Simulation summary

Compound & Space group & System & Functional & Result \\
\hline
Er$_7$Ir$_2$Po$_2$ & Imm2, #44 & metal: Ca & r2SCAN & reduction potential vs. Ca 0.48 V; specific capacity for the first step of reduction by calcium 51 mAh/g \\
CaZrBi & P4/nmm, #129 & metal: Ca & r2SCAN & reduction potential vs. Ca 0.48 V; specific capacity for the first step of reduction by calcium 24 mAh/g; oxidative decomposition voltage relative to calcium metal 0.49 V; theoretical Ca capacity of the first oxidation plateau 26 mAh/g \\